Simulation summary

crystal; symmetry; case; theory; cell spin magnetic moment [μB]; largest single-site spin moment (m_max) [μB]
Ni1 O6 Sr1 Te1; P312; neutral strontium self-interstitial, 27 atoms/cell; r²SCAN; 1.999; 0.842